First-principles data

Within r2SCAN, Pt3PdLa3 (space group Imm2) is found to have an interband ε2 (0.5 eV) of 48, an interband ε2 (0.75 eV) of 29, an interband ε2 (1 eV) of 20, an interband ε2 (1.25 eV) of 14, an interband ε2 (1.5 eV) of 13 and an interband ε2 (2 eV) of 15.
AlY7 (space group Fm-3m) was studied in r2SCAN, where its interband ε2 (3 eV) equals 8.4 and its interband ε2 (5 eV) equals 5.0.
Within r2SCAN+rVV10, AuY8Te4Se3 (space group R-3m) is found to have an interband ε2 (3 eV) of 4.2 and an interband ε2 (5 eV) of 8.1.
Within r2SCAN, Pd5Sb (space group C2/m) is found to have an interband ε2 (3 eV) of 10 and an interband ε2 (5 eV) of 6.1.